compound  symmetry  case  method  remark  result
monoclinic ZrO₂  P2₁/c  Sr–Cl defect pair (Sr_Zr–Cl_O)  HSE  shallow levels aren't counted  highest stable charge 4 e; lowest stable charge -2 e
rhombohedral LaAlO₃  R3̄c  F–Ca defect pair (F_O–Ca_La)  HSE  shallow levels aren't counted  highest stable charge 1 e; lowest stable charge 0 e
tetragonal ZrSiO₄  I4₁/amd  F–F defect pair (F_O–F_O)  HSE  shallow levels aren't counted  highest stable charge 2 e; lowest stable charge -2 e
zinc-blende GaAs  F-43m  Si on As's site next to Zn on Ga's site  HSE  shallow levels aren't counted  highest stable charge 0 e; lowest stable charge -2 e
theta-Al₂O₃  -  vacancy–Si defect pair (V_O–Si_Al)  HSE  Si_Al–v_O(+3) is lower with its parts further apart; shallow levels aren't counted  highest stable charge 3 e
alpha-BeO  -  Li–Li defect pair (Li_Be–Li_Be)  HSE  the host may rearrange around Li_Be–Li_Be(+1); shallow levels aren't counted  highest stable charge 1 e